First-principles data

With PBEsol, we obtain for a neutral missing In atom in indium gallium aluminum nitride InGa2Al2N5 (I4mm) (50-atom cell, μi = μi(pure element)) a defect formation energy of 3.17 eV.
Calculations on a neutral Cu self-interstitial in Sr3Rh2Cu intermetallic (R-3c) (24-atom cell, μi = μi(pure element)) with r2SCAN yield a defect formation energy of 0.60 eV.
With PBEsol, we obtain for a neutral Nb-on-Zr antisite (site 1 of 3) in Zr3Nb3C2N4 (P4mm) (48-atom cell, from the pure elements) a defect formation energy of 1.51 eV.
With MACE-MPA-0 (machine-learned potential), we obtain for a neutral interstitial O atom in Sc2HfIr9 intermetallic (P4/mmm) (24-atom cell, μi = μi(pure element)) a defect formation energy of 0.35 eV.
With r2SCAN, we obtain for a neutral missing Al atom (site 4 of 7) in Al7P4As3 (Cm) (42-atom cell, μi = μi(pure element)) a defect formation energy of 5.43 eV.
With HSE06, we obtain for a neutral missing Pt atom (site 2 of 4) in Hf2Pt9Bi intermetallic (P4/mmm) (24-atom cell, μi = μi(pure element)) (remark: doubtful: it includes the strain energy of another functional's geometry) a defect formation energy of 2.36 eV.
With TM, we obtain for a neutral interstitial H atom in yttrium scandium indium nitride Y3Sc2In2N7 (R3m) (42-atom cell, μi = μi(pure element)) (remark: doubtful: it includes the strain energy of another functional's geometry) a defect formation energy of 1.04 eV.
With MACE-MPA-0 (machine-learned potential), we obtain for a neutral missing Au atom in titanium gold nitride Ti3AuN (Pm-3m) (35-atom cell, μi = μi(pure element)) a defect formation energy of 3.18 eV.
With r2SCAN, we obtain for neutral Nb on the Ti site in titanium niobium tungsten nitride TiNbWN3 (P3m1) (24-atom cell, μi = μi(pure element)) a defect formation energy of 0.84 eV.
With LDA, we obtain for neutral Te on the S site (site 1 of 3) in Ga4TeS3 (P3m1) (32-atom cell, μi = μi(pure element)) (remark: doubtful: it includes the strain energy of another functional's geometry) a defect formation energy of 0.78 eV.
With HSE06, we obtain for a neutral missing As atom (site 3 of 7) in In7GaPAs7 (P1) (32-atom cell, μi = μi(pure element)) (remark: doubtful: it includes the strain energy of another functional's geometry) a defect formation energy of 2.78 eV.
With LDA, we obtain for a neutral In self-interstitial in In6P2AsSb3 (Pmm2) (24-atom cell, μi = μi(pure element)) (remark: doubtful: it includes the strain energy of another functional's geometry) a defect formation energy of 1.46 eV.
Calculations on a neutral missing As atom (site 3 of 4) in In2PAs (P3m1) (48-atom cell, μi = μi(pure element)) with r2SCAN (remark: doubtful) yield a defect formation energy of 2.88 eV.
Calculations on a neutral C self-interstitial in hafnium tantalum aluminum carbide Hf3TaAl2C2 (P3m1) (32-atom cell, μi = μi(pure element)) with optB88-vdW (remark: doubtful: it includes the strain energy of another functional's geometry) yield a defect formation energy of 0.94 eV.
With SCAN+rVV10, we obtain for neutral Al on the Pt site in Rh2PtAl intermetallic (I-4m2) (32-atom cell, μi = μi(pure element)) a defect formation energy of -1.21 eV.
Calculations on a neutral missing Ge atom in hafnium nickel germanide HfNiGe (F-43m) (24-atom cell, μi = μi(pure element)) with r2SCAN yield a defect formation energy of 4.73 eV.